At the r²SCAN+SOC level, tetragonal Pb$_{5}$SnSiC [I-4] (remark: doubtful: it includes the strain energy of another functional's geometry) shows an excess enthalpy over a mechanical mixture of I-4 SnPb$_{5}$Si$_{2}$ and I-4 SnPb$_{5}$C$_{2}$ of 8.884 meV per atom.